r2SCAN+rVV10 predicts that a cubic TiIr3(100)/tetragonal Ba2CaWO6(110) stack (remark: this method failed a lab check: work of separation) has a work of separation of 1.99 J/m².